Simulation summary

Task: estimate the ωB97M-V//ωB97X-D3(BJ) result for the gas-phase abstraction WF6 + GeH3 → WF5 + GeH3F (remark: this method missed its lab check on transition metals' reaction enthalpies; strong spin-orbit coupling is left out).
Answer: reaction enthalpy at 298 K -39.0 kJ/mol, Gibbs energy of reaction at 100 °C and 1 bar -55.2 kJ/mol, Gibbs energy of reaction at 200 °C and 1 bar -59.0 kJ/mol, Gibbs energy of reaction at 300 °C and 1 bar -62.6 kJ/mol and Gibbs energy of reaction at 400 °C and 1 bar -66.2 kJ/mol

Task: estimate the CCSD(T)//ωB97X-D3(BJ) result for the gas-phase conversion of GeCl3OCH3 to GeCl2(OCH3)2 via protonolysis by CH3OH with release of HCl.
Answer: reaction enthalpy at 298 K 13.3 kJ/mol

Q: What does PBE0-D3(BJ)//ωB97X-D3(BJ) give for the gas-phase protolysis HfFI3 + HI → HfI4 + HF (remark: the same calculation in ωB97M-V missed its lab check on transition metals' reaction enthalpies)?
A: The reaction enthalpy at 298 K is 28.7 kJ/mol.

Q: What does ωB97M-V//ωB97X-D3(BJ) give for the gas-phase oxidative insertion of Rh(Me-amd)(CO)2 into SiH2Cl2 to form RhH(Me-amd)(SiHCl2)(CO)2 (Me-amd: N,N'-dimethylacetamidinate) (remark: this method missed its lab check on transition metals' reaction enthalpies)?
A: The reaction enthalpy at 298 K is -43.9 kJ/mol, the Gibbs energy of reaction at 100 °C and 1 bar is 21.9 kJ/mol, the Gibbs energy of reaction at 200 °C and 1 bar is 40.2 kJ/mol, the Gibbs energy of reaction at 300 °C and 1 bar is 58.5 kJ/mol and the Gibbs energy of reaction at 400 °C and 1 bar is 76.7 kJ/mol.